DFT results

rev-vdW-DF2 run on CH2CO on W(110) finished: vibrational zero-point energy change accompanying adsorption = 0.06 eV, net Bader charge of the adsorbate = -1.25 e, work-function difference between the surface with and without the adsorbate, one adsorbate per 1.14 nm² = -0.13 eV, highest-frequency harmonic mode of the adsorbate = 3102 cm-1
HISS run on an N vacancy near the interface of SiO2 on GaN(1-100), 1.8 Å into the GaN from interface 2, at a site bonded to 4 Ga (remark: one site in one model; not converged with the cell's size; the same calculation in HSE06 missed its lab check) finished: U_eff = E(q+1) + E(q−1) − 2E(q) at q = -1 = 1.74 eV, U_eff = E(q+1) + E(q−1) − 2E(q) at q = -2 = -0.27 eV
one-shot HSE06 on r2SCAN+rVV10 orbitals and geometries run on substrate-free ZrO2 film 8 cation layers thick, cut parallel to the (-101) plane of the monoclinic P21/c crystal, H2O coverage of 4 per 35 Å² on each side (remark: the same calculation in r2SCAN+rVV10 missed its lab check) finished: surface formation energy (mean of both faces, relative to the crystal and free H2O at 0 K) = -0.38 J/m², energy of adsorption on the initially bare film, per H2O (negative when energetically favoured) = -0.965 eV
rev-vdW-DF2//r2SCAN+rVV10 run on HF/InP(110) (6.1 molecules nm⁻² adsorbed on the clean surface), reaction HF(g) → HF(surface, split or whole), 1.47 nm^2 surface supercell (remark: r2SCAN+rVV10 missed its lab check on metals) finished: average reaction energy from zero to this coverage = -0.89 eV, mean energy change of the reaction on going from 4.1 nm⁻² to this coverage = -0.69 eV
HISS run on substitutional fluorine impurity (F_O) in amorphous In-Ga-Zn-O of composition In:Ga:Zn = 4:2:3, nearest neighbors of the original O atom: Ga (1.82 Å), Zn (1.97 Å), Zn (2.02 Å), In (2.26 Å), EF = EC, vs. ½F2 and ½O2 (remark: a learned potential made the glass; not checked against measurements; one site in one model) finished: formation energy at charge +1 = -0.57 eV, formation energy at charge -1 = 0.80 eV
GGA-PBEsol run on Ni adatom on Si-terminated fluorite NiSi2(111), lowest-energy termination, no surface reconstruction (remark: the same calculation in r2SCAN missed its lab check on pure metals' adatoms; a lower path may exist; this ideal face wouldn't be stable in equilibrium) finished: saddle-point energy for migration relative to the initial site = 1.61 eV
HSE06 run on corundum (alumina), interstitial chlorine (Cl_i) diffusion, path: the lowest for long-range travel, charge +1 (remark: a rival form or path lies close; not checked against measurements) finished: ΔVm (> 0 if the migration barrier rises under compression) = -1.3 Å^3, rate of change of the diffusion barrier with equibiaxial tensile strain in the (001) plane = 182 meV/%, lower limit over orientations of the slope of hopping barrier versus tensile strain, uniaxial loading along [100] = -21 meV/%, max. dE_m/dε over orientations (uniaxial stress ∥ [100], tensile ε > 0) = 173 meV/%
transition-state theory on ωB97M-V//PBE0-D3(BJ) run on gas-phase reaction AlMe2(NHtBu) → AlMe2(NH2) + Me2C=CH2 (remark: not checked against measurements) finished: log10 of the high-pressure-limit rate constant in s⁻¹ at 200 °C = -19.6, log10 of the high-pressure-limit rate constant in s⁻¹ at 300 °C = -13.8, log10 of the high-pressure-limit rate constant in s⁻¹ at 400 °C = -9.7
LAK on r2SCAN geometries run on a-InGaZnO (In:Ga:Zn = 4:1:1), In atom (bonded to 5 O; 2.47 Å from the defect) at interstitial H (charge +1; as a hydroxyl; nearest metals Zn at 2.4 Å, In at 2.5 Å, In at 2.6 Å, In at 2.7 Å and In at 2.7 Å) (remark: such values missed their lab check, which had only other elements; a learned potential made the glass) finished: quadrupole coupling constant C_Q of ¹¹⁵In = 231 MHz
transition-state theory on ωB97M-V//r2SCAN+rVV10 with a CCSD(T) cluster correction run on (101) surface of α-cristobalite SiO2 with 4.9 F/nm², ligand transfer F* + Ga(CH3)3 → CH3* + GaF(CH3)2, which hands CH3 to a top Si atom (originally bonded to 3 O and 1 F), 1.63 nm^2 surface supercell (remark: r2SCAN+rVV10 missed its lab check on barriers) finished: log10 of the reaction rate per free site (s⁻¹) from the gas at 1 Torr and 150 °C = -10.9, log10 of the reaction rate per free site (s⁻¹) from the gas at 1 Torr and 250 °C = -8.9, log10 of the reaction rate per free site (s⁻¹) from the gas at 1 Torr and 350 °C = -7.5, log10 of the surface reaction rate constant in s⁻¹ at 150 °C, from the adsorbed state = -3.1, log10 of the surface reaction rate constant in s⁻¹ at 250 °C, from the adsorbed state = -0.4, log10 of the surface reaction rate constant in s⁻¹ at 350 °C, from the adsorbed state = 1.4
ωB97M-V//ωB97X-D3(BJ) run on process e⁻ + MoF5(SH) → MoF5⁻ + SH (DEA, gas phase) (remark: not checked against measurements; far from the other functionals) finished: thermochemical threshold at 0 K = -2.32 eV
r2SCAN-D4//ωB97X-D3(BJ) run on homolytic Co–allyl bond cleavage in gas-phase Co(allyl) (remark: not checked against measurements) finished: dissociation energy at 0 K = 1.82 eV
optB88-vdW//rev-vdW-DF2 run on *CH3 decomposition to *CH2 + *H over Rh(111) already covered by 6.0 CH3/nm², cell cross-section 1.01 nm^2 (remark: not checked against measurements; the search may have missed a lower arrangement of the layer) finished: reaction energy relative to isolated adsorbed species, without coadsorbate interactions = -0.26 eV
r²SCAN run on single N atom inserted into amorphous Ta36Si14N50, mean across supercells, equilibrium occupancy θ = 0.5 at the most stable site, ideal N2 gas (remark: not checked against measurements; the glass itself settled at a site, which makes this unsure; a cell of the glass isn't fully settled; a learned potential made the glass) finished: lg(p_gas/bar) at 25 °C = -51.3, lg(p_gas/bar) at 100 °C = -39.1, lg(p_gas/bar) at 400 °C = -17.5
PBEsol on rescaled r2SCAN geometries run on IrAl (Pm-3m), interstitial Cl, under 1 bar each of HCl and H2, if no compound forms (remark: not checked against measurements; the real crystal is probably full of vacancies, unlike this ideal one; the small cell strains the interstitial, raising its energy) finished: log₁₀ solubility of Cl (Cl/host atomic ratio) at 100 °C = -123.0, log₁₀ solubility of Cl (Cl/host atomic ratio) at 400 °C = -70.3, log₁₀ solubility of Cl (Cl/host atomic ratio) at 800 °C = -45.8
HSE06 ΔSCF on r2SCAN geometries run on a-InGaZnO (In:Ga:Zn = 1:2:1), In atom (neighbours O at 2.03, 2.08, 2.12, 2.12 and 2.25 Å; nearest metal Ga at 3.00 Å; 2.3 Å from the defect) at an O vacancy (charge +2; the missing O was bonded to 3 In; nearest metals In at 2.3 Å, In at 2.5 Å, In at 2.7 Å, Ga at 3.3 Å and Ga at 3.9 Å) (remark: not checked against measurements; a learned potential made the glass; without the cell's charged background, about 0.2 eV higher per unit of positive charge) finished: EB(In 3d) − ⟨EB(In 3d, defect-free film)⟩ = 0.08 eV
PBEsol at r2SCAN's lattice run on cuprite cuprous oxide, defect pair of nitrogen replacing oxygen and nitrogen replacing oxygen, charge -1, D2d symmetry, local vibrational mode: the highest of 3, 2-fold degenerate (remark: its lab check passed, but had no case like this) finished: harmonic frequency ω = 695 cm-1
scalar-relativistic Hartree-Fock run on single gas-phase pair of neutral Ni and Hf atoms, lowest potential curve found, separated-atom asymptote set to zero (remark: not checked against measurements) finished: energy relative to the separated atoms at R = 0.3 Å = 10956.9 eV, energy relative to the separated atoms at R = 0.35 Å = 7226.9 eV, energy relative to the separated atoms at R = 0.4 Å = 4857.0 eV, energy relative to the separated atoms at R = 0.45 Å = 3371.3 eV, energy relative to the separated atoms at R = 0.5 Å = 2407.6 eV, energy relative to the separated atoms at R = 0.6 Å = 1290.1 eV
HSE06 run on polar orthorhombic (Pca21) HfO2 with Lu on 3.12% of the cation sites and Nb on 3.12% of the cation sites, stress-free, Hf30LuNbO64 SQS supercell, one configuration (remark: not checked against measurements) finished: lattice parameter a = 5.249 Å, unit-cell dimension along the b axis = 5.036 Å, c-axis lattice parameter = 5.065 Å
HSE06 run on monoclinic hafnium oxide, titanium in an interstitial position, M_tot = 0 μ_B at q = +4, M_tot = 1 μ_B at q = +3 finished: configuration coordinate displacement ΔQ for the +4/+3 transition = 3.67 amu^½ Å, maximum atomic displacement between charge states +4 and +3 = 0.29 Å
ωB97M-V/C-PCM//B3LYP-D4 run on aqueous cleavage of the Si-O bond of Si(OH)3-OSiH3 (a cluster model of SiO2) by water (helped by acetic acid), 3 additional explicit H₂O, etchant at 1 mol L⁻¹, associative reaction path (remark: this method missed its lab check) finished: relative Gibbs energy of TS4 (Si-O bond breaking, 25 °C, separated reactants set to zero) = 73.8 kJ mol⁻¹, Gibbs free energy of the product complex relative to the separated reactants at 25 °C = 31.4 kJ mol⁻¹
r2SCAN+rVV10 with HSE06 band edges run on 2H-tungsten disulfide (No. 194), iron in an interstitial position (remark: a lower state may be missing) finished: max. stable charge state q = 1 e
scalar-relativistic r2SCAN run on single gas-phase pair of neutral Al and Y atoms, most stable electronic state found within the spin-unrestricted approach finished: ⟨S²⟩ at 1.1 Å = 6.10, ⟨S²⟩ at 1.2 Å = 0.00, ⟨S²⟩ at 1.3 Å = 0.00, ⟨S²⟩ at 1.4 Å = 0.00, ⟨S²⟩ at 1.5 Å = 0.00, ⟨S²⟩ at 1.6 Å = 0.00
r²SCAN run on amorphous InGaZnO4, O atom (bonded to 1 In and 2 Ga; 3.61 Å from the defect) at interstitial H (charge -1; as a hydroxyl; nearest metals In at 2.5 Å, Ga at 2.6 Å, Ga at 2.7 Å, In at 2.8 Å and Ga at 2.9 Å) (remark: not checked against measurements; a learned potential made the glass; metals trap two of the electrons, and in HSE06 such forms are almost never as stable as charge +1; without the cell's charged background, about 0.2 eV higher per unit of positive charge; with the core hole its sign may differ) finished: O 1s BE shift (initial state only) vs. mean O BE of the defect-free film = 0.04 eV, initial-state O 1s core-level binding energy shift relative to the same atom in the defect-free structure = 0.17 eV